Computed values

Formula, Space group, Case, Theory, Remark, Surface energy [J/m2]
diplatinum silicide (3 3 1) surface, "Fm-3m, No. 225", -, r2SCAN meta-GGA, -, 1.42
Hf2C, R-3m, (10-17) surface, r2SCAN+D4, -, 2.20
Ta6PtAl (2 2 1) surface, "Pm-3, No. 200", -, r2SCAN meta-GGA, -, 2.57
Ti3Cr4C7, R-3m, "(01-15) surface, no spin", DFT (PBEsol), -, 2.84
Ru2ZnAs2 (0 0 1) surface, "P-4c2, No. 116", -, r2SCAN meta-GGA, -, 1.19
Cs3LiZnSe2I2 (1 0 7) surface, "I-4m2, No. 119", -, r2SCAN meta-GGA, -, 0.20
ScSe2 (1 0 0) surface, "C2/m, No. 12", -, r2SCAN meta-GGA, -, 0.46
BaSrScTaO6 (1 0 0) surface, "I-4, No. 82", -, r2SCAN meta-GGA, -, 1.34
Dy3GaSn4, P-6, (12-30) surface, r2SCAN meta-GGA, -, 0.79
SrPdO3 (1 0 1) surface, "Pnma, No. 62", -, r2SCAN+rVV10, may be polar, 1.51
CaGeO3 perovskite, Pnma, (012) surface, r2SCAN meta-GGA, -, 1.15
SrHg4Cd (21-30) surface, "P-6, No. 174", -, r2SCAN meta-GGA, -, 0.47